Simulation summary

We ran DFT-r2SCAN on a germanium vacancy (V_Ge) in the vicinity of the Ge(001)-GeO₂ interface (0.9 Å into the Ge from interface 1, at a site bonded to 2 Ge + 2 O) (remark: one site in one model; shallow levels aren't counted; the defect moves or rebonds away from this site; includes a wider rearrangement of the stack) and found that its defect charge stable across the Ge bandgap is 0.00 e.
When oxygen vacancy near the interface of germanium (001) with Al₂O₃ (0.6 Å into the amorphous Al2O3 from interface 2, the lower (001) face of Ge against Al2O3, at a site bonded to 1 Al + 2 Ge) is calculated with HISS (remark: one site in one model; shallow levels aren't counted), the defect charge stable across the Ge bandgap is 0.00 e.